Calculated properties

amorphous indium-zinc oxide (5:1 In:Zn), O atom (neighbours Zn at 2.09 Å (which has 4 O), In at 2.11 Å (5 O), In at 2.16 Å (5 O), In at 2.21 Å (6 O)), quenched sample no. 6, free of defects | r2SCAN ΔSCF (remark: not checked against measurements; a learned potential made the glass) | ΔBE(O 1s) relative to the O mean in the defect-free film 0.57 eV
hydroxylated monoclinic ZrO2(-111), with 4.5 bridging OH per nm², surface O atom (bonded to H and Zr, and to Hf of the adsorbate; 0.5 Å above the adsorbate-free surface's top heavy atom) beside intact adsorbed HfF4, coverage 0.75 per nm² | HSE06 ΔSCF on r2SCAN+rVV10 geometries (remark: its lab check passed, but had no case like this; a bond of the surface opens) | O 1s binding energy (referenced to the vacuum level of the adsorbate-free surface, calibrated to one measured line) 536.81 eV | O 1s BE shift from the substrate signal 2.18 eV
boundary diffusion of Hf in hcp Ru along the (11-22)[1-100] symmetric tilt boundary | PBEsol (remark: the same calculation in r2SCAN missed its lab check) | E_m of the substitutional Hf–Ru vacancy pair along [1-100] 2.67 eV | E_m of the substitutional Hf–Ru vacancy pair along [11-2-3] 2.08 eV
aqueous cleavage of the Si-Si bond of SiF3-SiH2PH2 (a cluster model of phosphorus-doped silicon) by water, neat H₂O, associative path, 3 added explicit H₂O | ωB97M-V/SMD//B3LYP-D4 (remark: this method missed its lab check; the change with temperature is unreliable) | Gibbs free energy barrier at 80 °C (largest rise from the reactants or any preceding minimum) 99.4 kJ mol⁻¹ | decadic logarithm of the Eyring–Polanyi rate per bond in s⁻¹ at 80 °C in neat water -1.8 | Gibbs free energy barrier at 160 °C (largest rise from the reactants or any preceding minimum) 112.5 kJ mol⁻¹ | decadic logarithm of the Eyring–Polanyi rate per bond in s⁻¹ at 160 °C in neat water -0.6
amorphous In-Ga-Zn-O (In:Ga:Zn = 1:4:1), Ga atom (bonded to 5 O; 3.78 Å from the defect) at an O vacancy (charge 0; the missing O was bonded to 2 Ga and 1 Zn; nearest metals Ga at 1.6 Å, Zn at 1.7 Å, Ga at 2.2 Å, Ga at 2.6 Å and In at 3.3 Å) | HSE06 on r2SCAN geometries (remark: such values missed their lab check; a learned potential made the glass) | quadrupole interaction constant C_Q of the ⁷¹Ga nucleus 15.1 MHz
clean CoSi2(111) surface with Si–Co–Si trilayer termination, surface Si atom (bonded to 3 Co and 2 Si, and to Cl of the adsorbate; 0.1 Å below the adsorbate-free surface's top heavy atom; one of 2 alike) beside intact adsorbed SnCl4, 0.91 nm⁻² coverage | r2SCAN on r2SCAN+rVV10 geometries (remark: partly dissociated, with a bond stretched by over 18%; at best metastable, as a reacted form is lower) | ground-state q_Bader(Si) 0.86 e | atoms-in-molecules (AIM) charge on Si with the core vacancy present and its charge counted -0.09 e
3C-SiC [F-43m], Li on C's site, charge +1, 2 unpaired electrons, Li relaxed off the site, like an interstitial beside a vacancy, no free-carrier scattering, 1e20 defects/cm³ | r2SCAN + T-matrix and Boltzmann transport (remark: this method missed its lab check on dopants that give free carriers; the defect's scattering is probably a little low; leaves out scattering by the defect's spin or reorientation; rough, as a distortion around the defect is nearly unstable) | average phonon-defect relaxation rate 1/τ at 2 THz, force-constant change only 46 ns⁻¹ | average phonon-defect relaxation rate 1/τ at 3 THz, force-constant change only 260 ns⁻¹ | average phonon-defect relaxation rate 1/τ at 4 THz, force-constant change only 290 ns⁻¹ | average phonon-defect relaxation rate 1/τ at 6 THz, force-constant change only 200 ns⁻¹ | average phonon-defect relaxation rate 1/τ at 8 THz, force-constant change only 170 ns⁻¹ | average phonon-defect relaxation rate 1/τ at 12 THz, force-constant change only 150 ns⁻¹
Ru_Si substitutional defect at the (112) symmetric [1-10]-tilt grain boundary in C11b WSi2, area per solute atom of 0.82 nm² | r2SCAN (remark: not checked against measurements) | free-surface minus interface segregation energy per solute atom (Rice-Wang, negative = embrittling), with the most stable site on either fracture surface -0.02 eV | solute-induced change in work of separation, with the solute at its most stable site on either fracture surface 0.00 J/m2 | energy to transfer the solute from a substitutional site in bulk WSi2 to its most stable site on either fracture surface -2.42 eV
MoCo2B4 [Immm], monocrystalline, zero surface specularity, mean over crystallographic orientations | r2SCAN + a Boltzmann size-effect model (remark: not checked against measurements; its bulk resistivity comes from a calculation that missed its lab check) | thin-film resistivity at 295 K and 5 nm thickness 26.9 μΩ-cm | thin-film resistivity at 295 K and 10 nm thickness 19.6 μΩ-cm | thin-film resistivity at 295 K and 20 nm thickness 15.6 μΩ-cm | thin-film resistivity at 295 K and 50 nm thickness 13.1 μΩ-cm
amorphous In-Ga-Zn-O (In:Ga:Zn = 1:3:6), O atom (bonded to 1 In and 3 Zn at 1.98 to 2.15 Å), quenched sample no. 8, free of defects | HSE06 on r2SCAN geometries (remark: such values missed their lab check; a learned potential made the glass) | electric quadrupole coupling constant C_Q of the O-17 nucleus 1.98 MHz
shorted capacitor of monoclinic (P21/c) Hf0.5Zr0.5O2 (001) between Ni(001) electrodes, 8 cation planes thick, ordered alloy, clamped to the polar phase's lattice, twofold axis a along the polar phase's long axis, fcc Ni strained to fit the film, abrupt single-domain model | PBEsol on r2SCAN+rVV10 geometries (remark: not checked against measurements) | abs(E_z) in the film 0.0 MV/cm
amorphous In-Ga-Zn-O (In:Ga:Zn = 5:1:6), In atom (bonded to 4 O and 1 H; to 5 O without the defect; 1.88 Å from the defect) at an O vacancy holding one H (charge -1; as H on metal; the missing O was bonded to 3 In and 1 Zn; nearest metals Zn at 1.7 Å, In at 1.9 Å, In at 2.7 Å, Zn at 3.1 Å and In at 3.2 Å) | r2SCAN (remark: such values missed their lab check, which had only other elements; a learned potential made the glass; metals trap two of the electrons, and in HSE06 such forms are almost never as stable as charge +1) | quadrupole coupling constant C_Q of ¹¹⁵In 223 MHz | EFG tensor asymmetry 0.24